* Hf₅ZrC₂N₄ [P-3m1], neutral missing Hf atom (site 1 of 3), supercell of 36 atoms: DFT (PBEsol) density of states within about 0.4 eV of the Fermi level 0.194 states/eV per atom
* PdAu₃In₂ [C2/m]: BEEF-vdW density of states within about 0.4 eV of the Fermi level 0.303 states/eV per atom
* ditantalum silicide [I4/mcm]: r2SCAN+D3(BJ) density of states within about 0.4 eV of the Fermi level 0.538 states/eV per atom
* Sn4AsSeS2 [P2/m], neutral S vacancy (site 1 of 2), 32-atom cell: r2SCAN meta-GGA density of states within about 0.4 eV of the Fermi level 0.285 states/eV per atom